Formula  System  Functional  Remark  Result
freestanding Hf<sub>0.5</sub>Zr<sub>0.5</sub>O<sub>2</sub> membrane with (010) faces and 2 cation layers, derived from the centrosymmetric Pbcn polymorph  indexed on a 4.9 × 5.7 × 5.2 Å cell, Hf and Zr in alternate planes, bare  HSE06 on r2SCAN+rVV10 geometries  not checked against measurements  energy of the uncleaved crystal above the bulk monoclinic phase (space group P21/c) 84.1 meV per cation
clean Cu(111)  reaction C4H10N* → C4H9* + HN* at a full inhibitor layer of butylamine (bound by BuNH2 → C4H10N* + ½ H2; 6.1 per nm²), 1.48 nm² cell  RPBE//r2SCAN+rVV10  r2SCAN+rVV10 missed its lab check on layers' densities and losses  kinetic barrier 2.24 eV
gaseous SnCl3(NiPr2)  -  PBE0-D3(BJ)  -  r<sub>min</sub>(Sn–Cl), centre to ligand 2.308 Å; longest Sn-Cl bond length, centre to ligand 2.323 Å; coordination bond length Sn-N, central atom to ligand 1.987 Å; IAO net atomic charge on the central tin atom 1.32 e; q(Sn) of the central atom from Bader analysis 2.08 e
reaction WCl<sub>2</sub>Br<sub>2</sub>(g) + e⁻ → WCl<sub>2</sub>Br⁻(g) + Br(g)  -  B2GP-PLYP-D3(BJ)//ωB97X-D3(BJ)  not checked against measurements  minimum energy thermochemically required for the reaction at 0 K 1.58 eV